{"compound": "ST12 Ge", "system": "W_Ge (site 1 of 2), site fraction 1/48", "method": "WC", "remark": "doubtful: the moment doesn't fit the electron count, so bands are partly filled on this k-mesh", "M_tot per cell [μ_B]": 1.745, "largest local magnetic moment (spin contribution) [μ_B]": 1.248}
{"compound": "rhombohedral NaICl2", "space_group": "R-3m", "system": "Te_I, site fraction 1/7", "method": "r2SCAN+SOC", "M_tot per cell [μ_B]": 1.015, "largest local magnetic moment (spin contribution) [μ_B]": 0.458, "largest magnitude of the atomic orbital moment μL [μ_B]": 0.389}
{"compound": "trigonal SrSiV2O8", "space_group": "P-3", "system": "neutral Cu_i, 36-atom simulation cell", "method": "LDA+U", "M_tot per cell [μ_B]": 0.998, "largest local magnetic moment (spin contribution) [μ_B]": 0.337}
{"compound": "zircon-type LaVO4", "system": "Au_V, site fraction 1/6", "method": "mBEEF", "M_tot per cell [μ_B]": 2, "largest local magnetic moment (spin contribution) [μ_B]": 0.437}
{"compound": "Ba3CaRu2O9", "space_group": "P63/mmc", "system": "Te substituting for Ru, 1 in 4", "method": "r2SCAN+rVV10", "remark": "not the ground state", "M_tot per cell [μ_B]": 8, "largest local magnetic moment (spin contribution) [μ_B]": 1.579}
{"compound": "rhombohedral SrBi2O4", "space_group": "R-3m", "system": "Ge_Bi, site fraction 1/8", "method": "r2SCAN+D3(BJ)", "remark": "doubtful: the moment doesn't fit the electron count, so bands are partly filled on this k-mesh", "M_tot per cell [μ_B]": 0.556, "largest local magnetic moment (spin contribution) [μ_B]": 0.060}
{"compound": "Fr2ZnF4", "space_group": "I4/mmm", "system": "O substituting for F (next to 1 Zn), 1 in 20", "method": "DFT (PBEsol)", "M_tot per cell [μ_B]": 1, "largest local magnetic moment (spin contribution) [μ_B]": 0.751}
{"compound": "Cu3Au-type PtNi3", "system": "Ca_Ni, site fraction 1/24", "method": "SOGGA11", "remark": "doubtful", "M_tot per cell [μ_B]": 16.48}
{"compound": "trigonal GaAl5N4P2", "space_group": "P3m1", "system": "neutral Vac_N (site 1 of 4), 36-atom simulation cell", "method": "DFT (PBEsol)", "remark": "doubtful", "M_tot per cell [μ_B]": 0.176, "largest local magnetic moment (spin contribution) [μ_B]": 0.007}
{"compound": "tetragonal AgBGeO4", "space_group": "I-4", "system": "neutral Vac_Ge, 28-atom simulation cell", "method": "mBJ", "M_tot per cell [μ_B]": 4, "largest local magnetic moment (spin contribution) [μ_B]": 0.475}
{"compound": "rock-salt NbC", "system": "Cr_Nb, site fraction 1/16", "method": "DFT (PBEsol)", "remark": "doubtful", "M_tot per cell [μ_B]": 0.726}
{"compound": "tetragonal TaMo2CrN2", "space_group": "P4mm", "system": "neutral Vac_N (next to 4 Cr, 1 Mo and 1 Ta), 24-atom simulation cell", "method": "HSE06 hybrid DFT", "remark": "doubtful", "M_tot per cell [μ_B]": 8.787, "largest local magnetic moment (spin contribution) [μ_B]": 2.970}
{"compound": "dolerophanite (Cu2SO5)", "system": "Bi_Cu (4-fold site), dopant: Bi, 25%", "method": "AK13", "M_tot per cell [μ_B]": 2, "largest local magnetic moment (spin contribution) [μ_B]": 0.600}
{"compound": "La2ZnCrO6", "space_group": "R-3", "system": "Sb substituting for Zn, 1 in 4", "method": "vdW-DF-cx+U", "M_tot per cell [μ_B]": 11, "largest local magnetic moment (spin contribution) [μ_B]": 2.699}
{"compound": "chalcopyrite ZnSnAs2", "space_group": "I-42d", "system": "Co substituting for Sn, 1 in 10", "method": "DFT (PBEsol)", "M_tot per cell [μ_B]": 1, "largest local magnetic moment (spin contribution) [μ_B]": 0.754}
{"compound": "HgGaTeI", "system": "neutral Ga_Te in a sheet, 36-atom simulation cell", "method": "r2SCAN+D4", "M_tot per cell [μ_B]": 1, "largest local magnetic moment (spin contribution) [μ_B]": 0.128}
{"compound": "orthorhombic MgAl2O4", "space_group": "Cmcm", "system": "Fe_Mg, site fraction 1/6", "method": "PBEsol+U", "M_tot per cell [μ_B]": 4, "largest local magnetic moment (spin contribution) [μ_B]": 3.743}
{"compound": "stannite-type MgCu2SnSe4", "system": "neutral Vac_Sn, 32-atom simulation cell", "method": "DFT (PBEsol)", "remark": "doubtful: the moment doesn't fit the electron count, so bands are partly filled on this k-mesh", "M_tot per cell [μ_B]": 0.517, "largest local magnetic moment (spin contribution) [μ_B]": 0.028}
{"compound": "Ruddlesden-Popper K3Ni2F7", "system": "Sr_K (9-fold site), site fraction 1/6", "method": "r2SCAN meta-GGA", "remark": "not the ground state", "M_tot per cell [μ_B]": 7, "largest local magnetic moment (spin contribution) [μ_B]": 1.618}
{"compound": "orthorhombic Ta3MnSe8", "space_group": "Imm2", "system": "P_Se (site 4 of 4), site fraction 1/16", "method": "HSE06 hybrid DFT", "remark": "not the ground state", "M_tot per cell [μ_B]": 7.127, "largest local magnetic moment (spin contribution) [μ_B]": 3.632}
{"compound": "tetragonal HgSe", "space_group": "P4_2/mnm", "system": "Cu_Hg, site fraction 1/16", "method": "SCAN+rVV10", "remark": "doubtful", "M_tot per cell [μ_B]": 0.499, "largest local magnetic moment (spin contribution) [μ_B]": 0.131}
{"compound": "cubic Rb2CdNiF6", "space_group": "Fm-3m", "system": "neutral Vac_F, 30-atom simulation cell", "method": "r2SCAN+rVV10", "remark": "not the ground state", "M_tot per cell [μ_B]": 5, "largest local magnetic moment (spin contribution) [μ_B]": 1.743}
{"compound": "monoclinic AlNbO4", "system": "Re_Nb, site fraction 1/6", "method": "EV93", "M_tot per cell [μ_B]": 2.002, "largest local magnetic moment (spin contribution) [μ_B]": 1.492}
{"compound": "cubic LaOH", "space_group": "F-43m", "system": "neutral Li_i, 24-atom simulation cell", "method": "TM", "remark": "doubtful", "M_tot per cell [μ_B]": 0.980}
{"compound": "β-KP2SbSe6", "space_group": "P21", "system": "neutral Se-on-Sb antisite, 40-atom cell", "method": "r2SCAN+D3(BJ)", "M_tot per cell [μ_B]": 1, "largest local magnetic moment (spin contribution) [μ_B]": 0.276}
{"compound": "monoclinic MgZrTa2O8", "space_group": "P2", "system": "neutral Mg_Ta (site 2 of 2), 24-atom simulation cell", "method": "DFT (PBEsol)", "M_tot per cell [μ_B]": 3, "largest local magnetic moment (spin contribution) [μ_B]": 0.569}
{"compound": "Ti3IrRh2", "space_group": "P4/mmm", "system": "V substituting for Ti (next to 8 Rh and 4 Ti), 1 in 12", "method": "DFT (PBEsol)", "remark": "doubtful", "M_tot per cell [μ_B]": 1.339}
{"compound": "orthorhombic MgVO3", "space_group": "Cmcm", "system": "Mn_Mg, site fraction 1/6", "method": "r2SCAN+rVV10", "M_tot per cell [μ_B]": 11, "largest local magnetic moment (spin contribution) [μ_B]": 4.067}
{"compound": "tetragonal CsFeF4", "space_group": "P4/nmm", "system": "neutral Vac_Fe, 24-atom simulation cell", "method": "PBEsol+SOC", "remark": "not the ground state", "M_tot per cell [μ_B]": 13.95, "largest local magnetic moment (spin contribution) [μ_B]": 4.133, "largest magnitude of the atomic orbital moment μL [μ_B]": 0.013}
{"compound": "BaNi4O8", "space_group": "R-3m", "system": "Si substituting for O (site 1 of 2), 1 in 16", "method": "HSE06 hybrid DFT", "M_tot per cell [μ_B]": 10, "largest local magnetic moment (spin contribution) [μ_B]": 1.659}
{"compound": "monoclinic LiSr2SiO4F", "space_group": "P2_1/m", "system": "Zn_Li, site fraction 1/4", "method": "r2SCAN meta-GGA", "M_tot per cell [μ_B]": 1, "largest local magnetic moment (spin contribution) [μ_B]": 0.148}
{"compound": "rhombohedral KNa2YCl6", "space_group": "R3", "system": "neutral Vac_Na (site 1 of 2), 30-atom simulation cell", "method": "v2-sregTM", "M_tot per cell [μ_B]": 1.078, "largest local magnetic moment (spin contribution) [μ_B]": 0.168}